Simulation summary

Q: What does r2SCAN give for interstitial Ir in beta-Si3N4 (space group P63/m) (charge -1) (remark: such values missed their lab check)?
A: The initial-state N 1s BE shift vs. pristine bulk (one atom, 3.3 Å from defect center) is -0.30 eV and the initial-state chemical shift of the N 1s binding energy with respect to the defect-free host, averaged over 3 atoms located 4.0 Å from the center of the defect is -0.62 eV.

Task: estimate the r²SCAN on r²SCAN+rVV10 geometries result for intact adsorbed HfF4 on adsorbate-free Ru(0001) (coverage 0.99 per nm²).
Answer: work function after adsorption 5.45 eV

Task: estimate the r2SCAN result for beta-Ga2O3 (C2/m) containing 1.6×10²¹ silicon atoms per cubic centimeter in place of 4.17% of its gallium atoms (periodic array of neutral dopants, site beside 4 O, at the undoped r2SCAN lattice, site symmetry m, no spin-orbit coupling) (remark: the same calculation in HSE06 missed its lab check).
Answer: calculated doping-induced band gap change between the host-like band edges -0.017 eV

Q: What does PBEsol give for Cu_4 cluster adsorbed on Pt(111) (lowest form found, unreacted with the surface) (remark: the same calculation in r2SCAN+rVV10 missed its lab check)?
A: The binding energy per atom relative to isolated adatoms (positive = bound) is 0.22 eV, the energy required to detach a single atom from the cluster onto the bare surface as an isolated adatom is 0.34 eV, the ΔE per atom relative to bulk metal is 0.26 eV, the per-atom atomization energy of the supported cluster, to free atoms and the bare surface is 3.82 eV and the E_frag (2 + 2 atoms, fragments adsorbed) is 0.64 eV.

Q: What does PBEsol ΔSCF on r²SCAN+rVV10 geometries give for a surface Si atom (bonded to 3 Si, and to Cl of the adsorbate; 0.3 Å below the adsorbate-free surface's top heavy atom) beside reacted SiH2Cl2 (split into ClH2Si (on Si) and Cl (on Si)) on p(2×2) asymmetric-dimer reconstruction of clean Si(100) (coverage 0.85 per nm²) (remark: its lab check passed, but had no case like this; other products may be lower)?
A: The Si 2p3/2 core ionization energy (relative to the vacuum level of the surface with no adsorbate, calibrated using one experimental peak) is 105.12 eV and the XPS chemical shift of Si 2p3/2 from the substrate component is 0.78 eV.

Q: What does ωB97M-V//ωB97X-D3(BJ) give for the gas-phase dissociative ionization e⁻ + MgEt(OH) → Mg(OH)⁺ + C2H5 + 2 e⁻ (remark: not checked against measurements)?
A: The 0 K thermochemical threshold energy is 9.84 eV.

Task: estimate the r2SCAN result for an O atom (bonded to 3 In and 1 Zn; 2.53 Å from the defect) at an O vacancy holding two H (charge 0; as two H on metals; the missing O was bonded to 3 In and 1 Zn; nearest metals In at 2.0 Å, In at 2.5 Å, Zn at 2.5 Å, In at 2.7 Å and In at 2.8 Å) in amorphous mixed oxide of indium, gallium and zinc in the atomic proportions 5:1:3 (remark: not checked against measurements; a learned potential made the glass; includes a lasting rearrangement of the glass; with the core hole its sign may differ).
Answer: O 1s binding energy shift without final-state effects, relative to the O average in the defect-free film 0.22 eV and O 1s binding energy shift in the initial-state approximation, relative to the same atom without the defect 0.28 eV

Task: estimate the HSE06 result for a complex of a N substitutional on C and an O interstitial defect in 4H-silicon carbide (4H polytype, charge 0, spin 1/2, on the quasi-cubic site of C, about Cs symmetry, nucleus: Si with 1 N at 1.81 Å and 3 C at 1.87 Å, 2.73 Å from the atom with the most spin) (remark: this charge is never the stable one; rough, as it's sensitive to the k-mesh; the isotropic part lacks core polarization).
Answer: ²⁹Si A-tensor principal component of least magnitude -6.06 MHz, ²⁹Si principal hyperfine coupling constant (intermediate in magnitude) -6.77 MHz and ²⁹Si principal hyperfine coupling constant of largest magnitude -15.5 MHz

Q: What does rev-vdW-DF2 give for an ordered monolayer of the thiol C6HF5S (R-SH → RS* + H*, R = pentafluorophenyl, H* on a surface anion) on bare monoclinic HfO2(-111) substrate (2.29 molecules per nm², 1 per cell) (remark: this kind of calculation missed its lab check; such changes were mostly too negative)?
A: The work function change upon coating (vacuum level shift, no band bending) is 0.19 eV.

Task: estimate the r²SCAN-D4/SMD//B3LYP-D4 result for HF-mediated Si–O bond hydrolysis in SiF3–OSiH3 (SiO2 cluster model) in water (3 further explicit waters, etchant at 1 mol/L, associative path) (remark: this method missed its lab check; the change with temperature is unreliable).
Answer: per-bond log10 TST rate (rate in s⁻¹) for 1 M etchant at T = 80 °C 5.7

Q: What does r2SCAN give for the V_O+H complex in a-InGaO with In:Ga = 1:5 (charge -1, with H bonded to Ga at 1.58 Å, Ga at 1.74 Å, and 2.38 Å from the nearest O) (remark: a learned potential made the glass; this method's wavenumbers just missed their lab check)?
A: The wavenumber of the stiffest harmonic H mode is 1975 1/cm and the net Bader charge of H is -0.43 e.

Q: What does r²SCAN+rVV10 give for single Y atom on suspended h-BN monolayer with a tetravacancy centred on one N whose 6 edge atoms are substituted by O (remark: not checked against measurements; leaving the opening costs more)?
A: The cross-layer diffusion barrier starting at the landing site is 0.21 eV.